DFT results

| formula | system | method | remark | Ru-H bond distance [Å] | minimum bond distance r_min(Ru–Ru) [Å] | length of the longest ruthenium–ruthenium bond [Å] | d(Ru–C_ads) [Å] |
|---|---|---|---|---|---|---|---|
| uncovered (0001) face of ruthenium | surface Ru atom (bonded to H and 9 Ru, and to C of the adsorbate; level with the adsorbate-free surface's top heavy atom; one of 4 alike) beside intact adsorbed Pt(MeCp)Me3, adsorbate coverage of 0.99 per nm² | r2SCAN+rVV10 | partly dissociated, with a bond stretched by over 18%; at best metastable, as a reacted form is lower | 1.84 | 2.57 | 2.81 | 2.22 |